First-principles data

Task: estimate the r2SCAN with HSE06 band edges result for a Si atom occupying an Al lattice site (Si_Al) in BaAl₂O₇B₂ [R32, rhombohedral].
Answer: ZPL (h⁺ capture at q = 0) 4.99 eV, Franck–Condon shift for hole capture at charge 0 2.51 eV, mean energy of the phonons coupled to hole capture by a centre of charge 0 94 meV, classical barrier for nonradiative hole capture in charge state 0 0.62 eV, photoluminescence peak energy for radiative recombination of a valence-band hole with the defect in charge state 0 2.49 eV and photoluminescence linewidth at 300 K for recombination of a valence-band hole with the defect in charge state 0 1.17 eV

Task: estimate the r2SCAN with HSE06 band edges result for a P atom occupying an O lattice site (P_O) in cubic Sc₂O₃ (defect formation energy minimized over growth conditions) (remark: further charges may be stable).
Answer: formation energy for EF in the middle of the band gap 3.46 eV

Q: What does r2SCAN+rVV10 with HSE06 band edges give for Li on Cd's site in Mg2Cd2TeSe3 [C2] (remark: further charges may be stable)?
A: The ZPL of the conduction-band-to-defect transition (initial charge state 0) is 1.61 eV, the Franck-Condon shift dFC for capture of an electron by a center of charge 0 is 0.54 eV, the average phonon energy ⟨ħω⟩ for electron trapping at a defect of charge 0 is 24 meV, the HR factor S, lower limit (e⁻ capture, charge state 0) is 22.1, the configuration-coordinate crossing-point barrier for electron capture by the 0 charge state is 0.54 eV and the PL band maximum ħω_max for radiative capture of a CBM electron in charge state 0 is 1.08 eV.

Task: estimate the DFT-r2SCAN result for the (101̄1) facet of AlPt₂Sr [R3̄m, rhombohedral] (top layer Pt, then Sr).
Answer: electron work function 3.36 eV

Task: estimate the r2SCAN+rVV10 result for the (100) surface of Ba3SiS5 [Pnma] (ending in Ba over S and 2 S).
Answer: surface energy γ 0.66 J/m2

Task: estimate the DFT-r2SCAN result for the (0 1 0) facet of ZnB₂O₄ [C2/c, monoclinic] (top layer 2 O, then Zn and 2 B).
Answer: ESS − EV (filled surface states) 0.74 eV, energy of the lowest unoccupied surface state below the CBM 0.24 eV and isotropic surface stress f (tensile positive) 1.8 N/m

Q: What does r2SCAN with HSE06 band edges give for a Ta atom occupying a Ti lattice site (Ta_Ti) in TiK₂O₃ [Cmcm, orthorhombic] (remark: further charges may be stable)?
A: The ZPL (h⁺ capture at q = 0) is 3.78 eV, the Franck–Condon shift for hole capture at charge 0 is 1.01 eV, the mean energy of the phonons coupled to hole capture by a centre of charge 0 is 73 meV, the S (Huang–Rhys, lower bound) for h⁺ capture at q = 0 is 13.7, the classical barrier for nonradiative hole capture in charge state 0 is 1.91 eV and the photoluminescence peak energy for radiative recombination of a valence-band hole with the defect in charge state 0 is 2.77 eV.

Task: estimate the DFT-r2SCAN result for the (112̄0) facet of skutterudite Co₂Ge₃S₃ (top layer S, then Ge).
Answer: electron work function 4.82 eV